{"compound": "orthorhombic BaBiO2Cl", "space_group": "Cmcm, #63", "method": "r2SCAN+rVV10", "E_form [eV/atom]": -2.3}
{"compound": "Na2LiSn", "space_group": "R-3m", "method": "r2SCAN", "E_form [eV/atom]": -0.2}
{"compound": "orthorhombic sodium borofluoride (NaBF4)", "space_group": "Pmn2_1, #31", "method": "r2SCAN", "E_form [eV/atom]": -3.2, "measured": "NaBF4 (Cmcm): formation enthalpy = -1844.7 kJ/mol (298 K)"}
{"compound": "cubic Zn2CrO4", "space_group": "Fd-3m, #227", "method": "r2SCAN+U", "E_form [eV/atom]": -1.8}
{"compound": "tetragonal KCaO6(O2)", "space_group": "I-4c2, #120", "method": "r2SCAN", "E_form [eV/atom]": -0.8}
{"compound": "cubic TaIrSi", "space_group": "F-43m, #216", "method": "r2SCAN", "E_form [eV/atom]": -0.8}
{"compound": "orthorhombic PaTaO5", "space_group": "Pmma, #51", "method": "r2SCAN", "E_form [eV/atom]": -3.5}
{"compound": "orthorhombic Y3Co2Si3", "space_group": "Cmcm, #63", "system": "spin-paired calculation", "method": "r2SCAN", "E_form [eV/atom]": -0.7}